{"formula": "Ga8P3As5", "sg": "Cm, monoclinic", "xc": "M05", "theoretical widest band gap in the vicinity of the Fermi level [eV]": 2.528, "theoretical energy separation between the highest filled and lowest empty states [eV]": 2.528}
{"formula": "Sn2InSbTe5", "sg": "P21", "case": "sheet, 2 layers", "xc": "r2SCAN+rVV10", "remark": "doubtful: differences from other cells or methods may come from unequal k-meshes, smearings or other settings", "hole effective mass (harmonic mean over directions) [m0]": 0.246}
{"formula": "In7GaP5As3", "sg": "P3m1", "case": "neutral P vacancy (site 3 of 5), 48-atom cell", "xc": "DFT-LDA", "remark": "doubtful", "net magnetic moment of the simulation cell (spin only) [Bohr magnetons]": 0.000, "highest spin magnetic moment among all atomic sites [Bohr magnetons]": 0.000}
{"formula": "V4MoMn5 (101)", "sg": "P4/mmm, tetragonal", "case": "11.2 Å thick film", "xc": "DFT-LDA", "WF [eV]": 3.68}
{"formula": "PdNiF6 (11-20)", "sg": "R-3, rhombohedral", "case": "12.3 Å thick film", "xc": "HSE", "average nearest-neighbour interatomic distance [Å]": 1.906, "film thickness measured between the outermost atomic centers [Å]": 13.21, "smallest interatomic separation [Å]": 1.843}
{"formula": "Mg2La3Pt2AuIn", "sg": "Amm2, orthorhombic", "xc": "AM05", "remark": "doubtful: it includes the strain energy of another functional's geometry", "E_form [eV per atom]": -0.79}
{"formula": "InGa3N3As (010)", "sg": "Cm, monoclinic", "case": "8.7 Å thick film", "xc": "GGA-PBEsol", "CBM depth below vacuum [eV]": 4.69}
{"formula": "InSbTe3", "sg": "Pnma, orthorhombic", "case": "isolated sheet, 1 monolayer", "xc": "HISS", "ionisation energy [eV]": 5.42}
{"formula": "Pt2Sn3", "sg": "P6_3/mmc, hexagonal", "case": "substitutional Ga impurity at the Sn site (Ga_{Sn}) (10-fold site), x_Ga = 16.7%", "xc": "r²SCAN", "DOS within ~0.4 eV of E_F [states/eV per atom]": 0.287}
{"formula": "Ni4Cu3", "sg": "I4/mmm, tetragonal", "case": "neutral vacant Ni site (Va_{Ni}) (site 2 of 2), 35-atom cell, Cu-rich growth conditions", "xc": "PET-OMat-S (machine-learned potential)", "ΔE_f [eV]": 1.41}
{"formula": "CrHfCN", "sg": "P3m1", "case": "neutral Hf vacancy (next to 3 C and 3 N), 48-atom cell", "xc": "HSE03", "net magnetic moment of the simulation cell (spin only) [Bohr magnetons]": 30.82, "highest spin magnetic moment among all atomic sites [Bohr magnetons]": 2.645}
{"formula": "Ta2S3", "sg": "P6322", "case": "Nb substituting for Ta (site 1 of 3), 1 in 24", "xc": "HSE", "remark": "doubtful: it includes the strain energy of another functional's geometry", "substitution energy E_sub [eV]": -0.21}